DFT results

elementary step CH3CH* + * → CH3C* + H* on Ru(0001) by rev-vdW-DF2 (remark: not checked against measurements) -> ΔrE for separately adsorbed species -0.73 eV
amorphous InGaZnO4 of low density (5.24 g/cm³), Ga atom (bonded to 4 O; 3.75 Å from the defect) at interstitial H (charge +1; as a hydroxyl; nearest metals In at 2.6 Å, In at 2.7 Å, Ga at 3.0 Å, Ga at 3.1 Å and Zn at 3.1 Å) by r²SCAN (remark: not checked against measurements; a learned potential made the glass; without the cell's charged background, about 0.2 eV higher per unit of positive charge; with the core hole its sign may differ) -> Ga 1s BE shift (initial state only) vs. mean Ga BE of the defect-free film -0.06 eV, Ga 1s binding energy shift in the initial-state approximation, relative to the same atom without the defect -0.12 eV
vapor-phase SiF3(NCO) splitting into neutral SiF3 and NCO fragments by B2GP-PLYP-D3(BJ)//ωB97X-D3(BJ) (remark: not checked against measurements) -> BDE(0 K) 5.55 eV
otherwise H-covered Ge(110), reaction H2O(g) → OH* + H* (dissociative adsorption) at two bonded surface atoms (bare Ge and bare Ge), 1.36 nm² cell by r2SCAN+rVV10 -> r(O-Ge), bond formed, in the product geometry 1.80 Å, r(H-Ge), bond formed, in the product geometry 1.54 Å
conversion of adsorbed Ir(CH2CHCH2)3 and adsorbed oxygen into adsorbed Ir(CH2CHCH2)2(CH2CHCH) and adsorbed OH on Ir(211) by r2SCAN+rVV10//rev-vdW-DF2 (remark: the same calculation in rev-vdW-DF2 missed its lab check) -> transition-state energy relative to the separately adsorbed reactants 2.13 eV
amorphous SiO2 with 4.1 OH per 100 Å² of surface, reaction O-H* + HfCp(NMe2)3 → O-Hf(C5H5)(NMe2)2* + HNMe2 (HfCp(NMe2)3 = (cyclopentadienyl)tris(dimethylamido)hafnium) at a full inhibitor layer of 2,2,6,6-tetramethyl-3,5-heptanedione (enol) (bound by Hthd + OH* → C11H19O2* + H2O; 1.4 per nm²), less one molecule per cell,, surface cell area 1.45 nm², p = 10 Pa by transition-state theory on HSE06-D3(BJ)//r2SCAN+rVV10 (remark: not checked against measurements; from a constrained structure, not a true saddle; one patch of a glass that a learned potential made; the slab has a lower form; with estimated vibrations) -> kB T² d ln k/dT for the reaction from the adsorbed state at 250 °C 0.17 eV, log10(k/s⁻¹) from the adsorbed state at 250 °C 8.6, common logarithm of the rate coefficient for the reverse process (per second) at 250 °C 5.4, lg of the reactive collision probability at the surface at 250 °C -0.9
SiCl2CH3* → CH3* + SiCl2* step on ruthenium/silicon-terminated CsCl-type RuSi(110) by harmonic transition-state theory on optB88-vdW//rev-vdW-DF2 (remark: the same calculation in rev-vdW-DF2 missed its lab check on barriers) -> lg(k_fwd/s⁻¹) at 200 °C -0.4, lg(k_fwd/s⁻¹) at 300 °C 1.8, lg(k_fwd/s⁻¹) at 400 °C 3.4, log10 of the reverse reaction rate per site in s⁻¹ at unit coverages and 300 °C 8.1
the gas-phase dissociative electron attachment e⁻ + NHMe → CH2=NH + H⁻, parent molecule: methylaminyl radical by B2GP-PLYP-D3(BJ)//ωB97X-D3(BJ) (remark: not checked against measurements) -> thermochemical threshold at 0 K 0.78 eV
gas-phase reaction GaEt → GaH + C2H4 by ωB97M(2)//PBE0-D3(BJ) (remark: the same calculation in ωB97M-V missed its lab check; the saddle lies below the separated products) -> one-step activation enthalpy at 298 K 98.9 kJ mol⁻¹
isolated neutral Ti–Ta diatomic system, projectile: Ti, target: Ta at rest, energy: lab frame, scattering: classical, potential: repulsive part, state: lowest found by scalar-relativistic r2SCAN (remark: not checked against measurements) -> cross-section for nuclear stopping at an energy of 126 eV 165 eV Å², cross-section for nuclear stopping at an energy of 379 eV 323 eV Å², cross-section for nuclear stopping at an energy of 1265 eV 614 eV Å², cross-section for nuclear stopping at an energy of 3794 eV 987 eV Å²
cubic NbC in Fm-3m, aluminum diffusion via vacancies, substituting for C, as a complex with a vacant C site by r²SCAN (remark: this method missed its lab check) -> activation energy for diffusion with a frozen-in vacancy concentration 2.04 eV
reaction MoCp(CO)(NO)* → Mo(CO)(NO)* + (Cp)* on Mo(321) by harmonic transition-state theory on RPBE//rev-vdW-DF2 (remark: the barrier may be too low, as DFT didn't follow the whole path; the saddle is mainly another motion than the bond's breaking) -> lg(k_fwd/s⁻¹) at 200 °C 11.2, lg(k_fwd/s⁻¹) at 300 °C 11.5, lg(k_fwd/s⁻¹) at 400 °C 11.7, log10 of the reverse reaction rate per site in s⁻¹ at unit coverages and 300 °C 2.8